Computed values

## ZrN (zirconium mononitride) (Fm-3m, cubic), Al-for-N substitution (Al_N)
optB86b-vdW on r²SCAN geometries results
remark: not checked against measurements
Al impurity formation energy, referenced to bulk Al and N2: 8.05 eV

## clean W(110), HfI4 adsorbed on a full inhibitor layer of acetic acid (bound by AcOH → C2H3O2* + ½ H2; 7.4 per nm²), less one molecule per cell,, 1.48 nm² cell
r²SCAN+rVV10 results
remark: not checked against measurements
non-dissociative adsorption energy (negative if bound): -0.55 eV

## substitutionally Te-doped Σ5 (210)[001] symmetric tilt GB in fcc Cu, one Te atom per 0.14 nm² of boundary, pulled along its normal at 0 K with the lateral lattice held, 30-site bicrystal 3.6 Å across at its narrowest with boundaries 12 Å apart, strain counted from the clean bicrystal's length, tension positive
GGA-PBEsol results
normal stress at 16.5% strain: 11.6 GPa
normal stress at 17.25% strain: 12.0 GPa

## wurtzite aluminium nitride (P63mc, hexagonal), vacancy-C pair (V_N–C_N), in the lowest form on its migration path
HSE results
remark: a rival form or path lies close; not checked against measurements
ΔV_rel (q = +2, EF = EV): 11.6 Å³
relaxation volume of the defect with charge +2, electron chemical potential at the CBM: 25.6 Å³

## BH2OH* → BH2* + OH* on Mo(110)
optB88-vdW//rev-vdW-DF2 results
remark: the same calculation in rev-vdW-DF2 missed its lab check
activation energy from the adsorbed reactant: 0.67 eV
ETS − E(gas-phase reactant): -1.38 eV

## reduced-density amorphous InGaZnO4 (ρ = 5.53 g cm⁻³), In atom (with a share of the trapped electrons; neighbours O at 2.15, 2.16, 2.21 and 2.23 Å; nearest metal In at 2.89 Å; 2.04 Å from the defect) at an O vacancy (charge 0; the missing O was bonded to 2 In and 1 Ga; nearest metals In at 1.9 Å, In at 2.0 Å, Ga at 2.9 Å, Zn at 3.9 Å and Zn at 4.0 Å)
r²SCAN results
remark: a learned potential made the glass
Δns in the atomic sphere relative to the same atom without the defect: 0.09

## gas-phase reaction HCHO → CO + H2
r²SCAN-D4//PBE0-D3(BJ) results
remark: not checked against measurements
enthalpy change for the reaction at 298 K: 21.4 kJ mol⁻¹

## 2H-WS2 (P63/mmc), Cl on S's site next to interstitial H, 2H polytype, at the measured lattice, charge 0
r²SCAN results
⟨q_Bader⟩ over 2 S atoms at 3.6 Å from the defect centre: -0.68 e
⟨q_Bader⟩ over 2 W atoms at 3.9 Å from the defect centre: 1.35 e
⟨q_Bader⟩ over 2 S atoms at 4.5 Å from the defect centre: -0.69 e
net Bader charge of one sulfur atom located 4.6 Å from the centre of the defect: -0.66 e
⟨q_Bader⟩ over 2 W atoms at 4.9 Å from the defect centre: 1.34 e

## isolated system of one neutral chlorine atom and one neutral vanadium atom, lowest electronic state found, classical scattering by the repulsive part of the potential, Cl striking V at rest, by laboratory energy
scalar-relativistic r²SCAN results
remark: not checked against measurements
nuclear stopping cross section at 170 eV: 262 eV Å²
nuclear stopping cross section at 509 eV: 466 eV Å²
nuclear stopping cross section at 1696 eV: 754 eV Å²
nuclear stopping cross section at 5088 eV: 1020 eV Å²

## inverse perovskite PbBa3O (Pm-3m, cubic), r2SCAN structure
PBEsol + Boltzmann transport with a constant relaxation time results
remark: the same calculation in r2SCAN missed its lab check on Hall coefficients for a constant mean free path; without dispersion, so weakly bound layers or chains may lie too far apart; its Fermi surface is small, so slight doping could change this greatly; it has a gap, or nearly one, in some functional, so may be no metal; the mean Hall coefficient's sign depends on the scattering that is assumed; may not be converged
295 K ordinary Hall coeff. (low field, − for electrons, + for holes): -167 ×10⁻¹⁰ m³/C

## fcc Ir symmetric tilt Σ5 (310)/[001] GB with F solute, one solute atom per 0.94 nm²
GGA-PBEsol results
remark: only its sign in r2SCAN was checked against measurements; a lower, rearranged form isn't counted
Rice-Wang change in work of separation per solute atom, solute left in its as-cleaved position (negative if embrittling): -2.37 eV

## an isolated pair of neutral Co and Hf atoms, lowest electronic state found
scalar-relativistic r²SCAN results
highest occupied molecular orbital energy at a separation of 0.7 Å: -3.68 eV
highest occupied molecular orbital energy at a separation of 0.8 Å: -3.69 eV
highest occupied molecular orbital energy at a separation of 0.9 Å: -3.52 eV
highest occupied molecular orbital energy at a separation of 1 Å: -3.44 eV
highest occupied molecular orbital energy at a separation of 1.1 Å: -3.36 eV
highest occupied molecular orbital energy at a separation of 1.2 Å: -3.25 eV

## hexagonal lanthanum(III) oxide, H interstitial migration, path: the lowest for long-range travel within one plane, charge -1
HSE results
remark: not checked against measurements
activation barrier for hopping: 1.23 eV
migration volume (positive if pressure raises the barrier): 11.6 Å³
rate of change of the diffusion barrier with equibiaxial tensile strain in the (001) plane: 51 meV/%
lower limit over orientations of the slope of hopping barrier versus tensile strain, uniaxial loading along [100]: -97 meV/%
upper limit over orientations of the slope of hopping barrier versus tensile strain, uniaxial loading along [100]: 62 meV/%

## monoclinic gallia, As-for-O substitution (As_O), on the O site with 3 Ga neighbours at a mean 1.91 Å, net spin 0 μB at charge +3 and 1 μB at charge +2, in a metastable form at charge +3
DD-r²SCAN results
remark: it has rearranged away from the named sites; one charge is never the lowest (negative U)
(3+/2+) defect level above the top of the valence band: 3.15 eV
(3+/2+) defect level below the bottom of the conduction band: 2.39 eV

## aqueous conversion of [Sn(NH3)(OH)(H2O)3]⁺ (roughly square pyramidal, singlet) to [Sn(NH3)(OH)(H2O)2]⁺ (seesaw, singlet), balanced by liquid water
PBE0-D3(BJ)/SMD//B3LYP-D4 with no outer waters results
remark: not checked against measurements
ΔG° at 25 °C: -16.9 kJ mol⁻¹

## α-aluminium oxide (R-3c, rhombohedral), W interstitial defect (W_i), charge +1, spin 1/2, about Ci symmetry, nucleus: O with 4 Al at 1.86 to 2.22 Å and 1 W at 2.13 Å, 2.13 Å from the atom with the most spin, mean of 2 alike
PBEsol on HSE06 geometries results
isotropic part of the ¹⁷O hyperfine tensor: -0.79 MHz
uniaxial hyperfine constant b of the oxygen-17 nucleus (A∥ = a + 2b): -6.21 MHz
quadrupolar coupling constant χ of oxygen-17: -1.47 MHz
atomic spin population (Voronoi partitioning): 0.053 electrons

## bare RuAl(110), surface Ru atom (bonded to H, 6 Al and 4 Ru, and to Si of the adsorbate; 0.2 Å above the adsorbate-free surface's top heavy atom) beside intact adsorbed SiH3, coverage 1.00 per nm²
PBEsol ΔSCF on r²SCAN+rVV10 geometries results
remark: its lab check passed, but had no case like this; partly dissociated, with a bond stretched by over 18%; at best metastable, as a reacted form is lower
ΔEB(Ru 3d5/2) relative to the substrate line: 0.27 eV

## second intermediate in the aqueous cleavage of the Si-N bond of Si(NH2)3-N(CH3)SiH3 (a cluster model of SiCN) by HF with H3O⁺, 3 further explicit waters, etchant at 1 mol/L, its parts already together, associative path; at this point: adduct
B3LYP-D4/C-PCM results
silicon–nitrogen separation along the bond to the leaving group: 1.779 Å

## H3PO4-promoted Si–N hydrolysis of the silicon nitride model cluster Si(NH2)2(OH)-NH2 in water, 3 further explicit waters, etchant at 1 mol/L, associative path
ωB97M-V/C-PCM//B3LYP-D4 results
remark: this method missed its lab check; in ωB97M-V/SMD it lies below a neighboring minimum, so is no barrier from that side
free energy at 25 °C of the second activated complex (2 hydrogen transfers) relative to the sum of the individual reactant free energies: -1.1 kJ mol⁻¹

## gaseous TaCl4(NSi2H6)⁺, doublet, cation of: tetrachloro(disilylamido)tantalum
ωB97X-D3(BJ) results
minimum center–ligand bond length r(Ta–Cl): 2.216 Å
longest Ta–Cl distance from the central atom to a ligand: 2.300 Å
Ta–N distance: 2.119 Å
smallest angle between two Ta–Cl bonds at the same Ta atom: 96 deg
largest Cl–Ta–Cl bond angle: 152 deg
smallest Cl–Ta–N bond angle: 77 deg

## SrHfO3 in its perovskite form, (110) film at +2% biaxial strain, space group Pnma, pseudocubic axes a ≤ b
DFT-LDA results
remark: the same calculation in PBEsol on the r2SCAN+rVV10 structure missed its lab check
high-frequency dielectric constant along a: 4.47
bb component of the electronic dielectric tensor: 4.47
optical-frequency dielectric constant for E ∥ c: 4.45

## m-hafnium dioxide, W interstitial defect (W_i), charge -3, spin 1/2, about C1 symmetry, nucleus: O with 3 Hf at 2.01 to 2.15 Å, 3.14 Å from the atom with the most spin
PBEsol on HSE06 geometries results
remark: this charge is never the stable one
isotropic part of the ¹⁷O hyperfine tensor: -16.3 MHz
uniaxial hyperfine constant b of the oxygen-17 nucleus (A∥ = a + 2b): -5.29 MHz
quadrupolar coupling constant χ of oxygen-17: 0.99 MHz
atomic spin population (Voronoi partitioning): 0.051 electrons

## PF3 adlayer on the Si-terminated PtSi(011) surface (axes b < a < c), 1.58 nm² cell
RPBE//rev-vdW-DF2 results
remark: not checked against measurements
mean energy of adsorption per adsorbed species at 0.6 nm⁻² (more negative = stronger binding, zero = unbound): 0.21 eV
mean energy of adsorption per adsorbed species at 5.1 nm⁻² (more negative = stronger binding, zero = unbound): 0.12 eV

## (100) surface of non-polar orthorhombic (Pbcn) ZrO2, bare, lowest termination found
r²SCAN+rVV10 results
remark: not checked against measurements; the Pbcn crystal isn't quite a minimum
surface energy: 2.12 J/m²

## monoclinic HfO2, space group P21/c, doped with magnesium (3.12% of cation sites) and containing 1.56% compensating oxygen vacancies, clamped to the polar phase's (001) plane at +3% biaxial strain, in its own lowest orientation, one quasi-random Hf31MgO63 cell
HSE06 on r²SCAN+rVV10 geometries results
remark: not checked against measurements
shift of the highest occupied level from its position in the polar Pca2_1 film, using anion alignment: 0.06 eV
lowest unoccupied level relative to that of the polar Pca21 film, aligned at the anions: 0.33 eV

## amorphous Al2O3 on amorphous InGa3Zn2O8, W on Ga's site with added H (charge +3; spin moment 1 μB; 2.7 Å into the amorphous InGa3Zn2O8 from the interface; nearest its centre are H at 1.6 Å, W at 1.6 Å and O at 2.0 Å) in a stack
PBEsol on HSE06 geometries results
remark: atoms' shifts narrowly missed their lab check; one small model of the interface; includes a wider rearrangement of the stack; a lower structure may be missing
defect-induced O 1s core-level binding-energy shift without final-state effects, for an individual atom 2.0 Å from the defect centre: 1.19 eV
defect-induced O 1s core-level binding-energy shift without final-state effects, for an individual atom 2.1 Å from the defect centre: 1.10 eV
defect-induced initial-state O 1s binding-energy shift for one atom 2.3 Å from the defect center (3rd highest value among 3 site types at that distance): 0.53 eV
defect-induced O 1s core-level binding energy shift (initial-state approximation, single atom at 2.3 Å from the defect centre, 2nd highest in value of 3 groups there): 0.77 eV
defect-induced initial-state O 1s binding-energy shift for one atom 2.3 Å from the defect center (highest value among 3 site types at that distance): 1.44 eV
defect-induced O 1s core-level binding-energy shift without final-state effects, for an individual atom 2.5 Å from the defect centre: 0.55 eV

## disordered RuO2 layer on Ru(0001), with 3.8 OH per nm² (a model of ruthenium's native oxide), tetrakis(dimethylamido)hafnium adsorbed on a full inhibitor layer of acetic acid (bound by AcOH + OH* → C2H3O2* + H2O; 3.8 per nm²), 1.57 nm² cell
transition-state theory on r²SCAN+rVV10 results
remark: not checked against measurements; one patch of a glass that a learned potential made; with estimated vibrations
Arrhenius Ea for molecular desorption at 250 °C: 1.33 eV
log10 of the frequency factor for molecular desorption in s⁻¹ at 250 °C: 22.2
log10(k_des/s⁻¹) for molecular desorption at 150 °C: 6.4
log10(k_des/s⁻¹) for molecular desorption at 250 °C: 9.4
log10(k_des/s⁻¹) for molecular desorption at 350 °C: 11.5

## gas-phase dissociative ionization e⁻ + HfCpCl2 → HfCpCl + Cl⁺ + 2 e⁻
CCSD(T)//ωB97X-D3(BJ) results
remark: not checked against measurements; a ground state's spin is unsure
thermochemical onset at 0 K: 18.11 eV

## an O vacancy near the interface of amorphous Al2O3 on β-Ga2O3(-201), 1.0 Å into the amorphous Al2O3 from interface 2, at a site bonded to 3 Al
HSE results
remark: one site in one model; one charge is only metastable; a lower structure may be missing; this method missed its lab check; includes rebonding
1D configuration coordinate offset ΔQ, charge states +2/0: 10.2 amu^½ Å

## amorphous In-Ga-Zn-O (In:Ga:Zn = 2:1:1), Ga atom (bonded to 4 O; to 5 O without the defect; 2.18 Å from the defect) at an O vacancy (charge +2; the missing O was bonded to 1 In, 2 Ga and 1 Zn; nearest metals Ga at 2.1 Å, Ga at 2.2 Å, In at 2.7 Å, Ga at 3.0 Å and Zn at 3.1 Å)
r²SCAN results
remark: such values missed their lab check; a learned potential made the glass; includes a lasting rearrangement of the glass
gallium-71 quadrupolar coupling C_Q: 32.9 MHz
electric-field-gradient (EFG) asymmetry η: 0.22

## the reaction N(CH3)2* → CH3NCH2* + H* on Al-terminated Al3Ti(110)
harmonic transition-state theory on rev-vdW-DF2 results
remark: this method missed its lab check on barriers
log10 of the forward rate coefficient in s⁻¹ at 200 °C: 1.3
log10 of the forward rate coefficient in s⁻¹ at 300 °C: 3.4
log10 of the forward rate coefficient in s⁻¹ at 400 °C: 4.8
log10 of the reverse rate constant in s⁻¹ at 300 °C, per site at unit coverages: 10.0

## (10-10)-oriented 180° domain wall in ZnS with the wurtzite structure, the zigzag inversion boundary IDB*, at +2% biaxial strain across the polar axis
GGA-PBEsol results
remark: not checked against measurements
wall energy: 130.9 mJ/m²
areal energy barrier for rigid domain-wall motion by one step: 220.9 mJ/m²
change in polarization across the domain wall: 122.8 μC/cm²